Calculated properties

- Ag4Ge2S4TeSe (space group Cm), -1% biaxial strain in the (001) plane: r²SCAN (remark: doubtful) directional harmonic mean hole mass ⟨1/m_h*⟩⁻¹ 0.776 m_0
- lithium pertechnetate (space group Cmcm): r²SCAN (remark: doubtful) directional harmonic mean hole mass ⟨1/m_h*⟩⁻¹ 1.428 m_0
- NaKRbSb (space group P-3m1): TASK directional harmonic mean hole mass ⟨1/m_h*⟩⁻¹ 1.072 m_0
- KH2PO3S (space group Cm): DFT-LDA directional harmonic mean hole mass ⟨1/m_h*⟩⁻¹ 6.756 m_0
- CaTiIrAl (space group F-43m): HSE (remark: doubtful: two programs disagree under PBEsol) directional harmonic mean hole mass ⟨1/m_h*⟩⁻¹ 0.958 m_0
- C14H12O8S4 (space group P-1), +2.4% uniaxial strain along [100]: r²SCAN directional harmonic mean hole mass ⟨1/m_h*⟩⁻¹ 2.249 m_0
- α-quartz germanium oxide (space group P3_121): HSE (remark: doubtful) directional harmonic mean hole mass ⟨1/m_h*⟩⁻¹ 3.785 m_0
- Bi2BaS6 (space group P-31m): GGA-PBEsol (remark: doubtful: the gap is so narrow that the bands may be inverted) directional harmonic mean hole mass ⟨1/m_h*⟩⁻¹ 2.334 m_0
- lutetium sesquisulfide (space group Pnma), +2% uniaxial strain along [001]: r²SCAN directional harmonic mean hole mass ⟨1/m_h*⟩⁻¹ 0.525 m_0, strain-induced change in total energy 1.993 meV per atom, uniaxial stress (+ tensile, − compressive) 1.483 GPa
- ZnCdMg2O4 (space group P3m1), -1.2% biaxial strain in the (0001) plane: optPBE-vdW directional harmonic mean hole mass ⟨1/m_h*⟩⁻¹ 1.025 m_0, strain-induced change in total energy 2.090 meV per atom, average in-plane stress (σ_xx + σ_yy)/2 (tensile > 0) -1.989 GPa
- Al3PO7 (space group R3m): GGA-PBEsol directional harmonic mean hole mass ⟨1/m_h*⟩⁻¹ 2.771 m_0, Hill shear modulus 88.72 GPa, aggregate Young's modulus Y (VRH) 228.4 GPa, c11 286.5 GPa, c12 114.8 GPa
- C3H7PO2 (space group P-1), at 1 GPa: rVV10 directional harmonic mean hole mass ⟨1/m_h*⟩⁻¹ 2.038 m_0
- C6H22Br4N2Sn (space group P-1): r²SCAN directional harmonic mean hole mass ⟨1/m_h*⟩⁻¹ 2.924 m_0
- Li2CdSiTe4 (space group I-42m): HSE (remark: doubtful) directional harmonic mean hole mass ⟨1/m_h*⟩⁻¹ 0.421 m_0
- yttrium oxide iodide (space group R-3m): MS-B86bl directional harmonic mean hole mass ⟨1/m_h*⟩⁻¹ 0.704 m_0
- AgAlS2 (space group R-3m): PBEsol+U directional harmonic mean hole mass ⟨1/m_h*⟩⁻¹ 0.637 m_0
- In4SiO8 (space group C2/m), at 16 GPa: mBJ (remark: doubtful) directional harmonic mean hole mass ⟨1/m_h*⟩⁻¹ 5.744 m_0
- NiAs-type magnesium telluride (space group P6_3/mmc): DFT-LDA directional harmonic mean hole mass ⟨1/m_h*⟩⁻¹ 0.280 m_0
- CrSCl (space group Pmmn): TASK directional harmonic mean hole mass ⟨1/m_h*⟩⁻¹ 0.525 m_0, largest local magnetic moment (spin contribution) 3.030 μ_B
- zinc monoxide (space group P3m1): DFT-LDA directional harmonic mean hole mass ⟨1/m_h*⟩⁻¹ 0.433 m_0; vs measured: ZnO (P63mc): hole mass 0.59 m_e (overall value)
- Al2SrBaF10 (space group C2), on the lattice of BaSrGa2F10: HSE (remark: doubtful) directional harmonic mean hole mass ⟨1/m_h*⟩⁻¹ 7.651 m_0
- Li2ZnSiTe4 (space group I-42m): HSE (remark: doubtful) directional harmonic mean hole mass ⟨1/m_h*⟩⁻¹ 0.795 m_0
- AuK5As2 (space group R-3m): r²SCAN (remark: doubtful) directional harmonic mean hole mass ⟨1/m_h*⟩⁻¹ 2.814 m_0
- VSc2PO8 (space group Amm2): GGA-PBEsol (remark: doubtful) directional harmonic mean hole mass ⟨1/m_h*⟩⁻¹ 1.730 m_0